Simulation summary

DFT-r2SCAN run on orthorhombic Be4Se3O (No. 38) finished: calculated band gap = 1.43 eV
r2SCANh run on orthorhombic BeHF (No. 24), under biaxial strain of -3% in the (100) plane finished: calculated band gap = 8.03 eV